{"formula": "m-HfO2", "case": "N_i-Nb_Hf, charge 0, on the O site with 3 Hf at 2.04 to 2.14 Å, atom: N with 1 O at 1.47 Å, 1 Nb at 2.02 Å and 2 Hf at 2.17 to 2.24 Å, part of the defect", "xc": "HSE06 ΔSCF on r2SCAN geometries", "remark": "such values missed their lab check", "N 1s core-level binding energy shift relative to substitutional N on the O site in charge state -1 [eV]": 2.85}
{"formula": "Ru(0001) with 1 ML of H in fcc sites", "case": "N atom (in C12H31MoN4, which has no bond to the surface; bonded to C and Mo; one of 2 alike) of reacted Mo(NtBu)2(NMe2)2 (turned into C12H31MoN4 (with H from the slab, with no bond to the surface)), at a coverage of 0.63/nm²", "xc": "RPBE ΔSCF on r2SCAN+rVV10 geometries", "remark": "not checked against measurements; other products may be lower; a charge-transfer final state, so the main line may lie higher", "core-level N 1s binding-energy shift (relative to N bonded to C and Mo in gaseous Mo(NtBu)2(NMe2)2, after adding the adsorbate-free surface's work function) [eV]": 0.47}